formula; case; method; remark; result
process e⁻ + BCl₃(AsH₃) → BCl₃⁻ + AsH₃ (DEA, gas phase); -; r2SCAN-D4//ωB97X-D3(BJ); not checked against measurements; reaction threshold energy from thermochemistry at 0 K -0.72 eV
ZrCp(NMe2)3 adsorbed on amorphous SiO2 with 4.1 Si-CH3 per nm²; adsorbed as the whole molecule, 0.69 per square nanometre; HSE06-D3//r2SCAN+rVV10; "not checked against measurements; one small patch, and a learned potential made the glass"; adsorbate binding energy Eb (more negative = stronger binding) -0.91 eV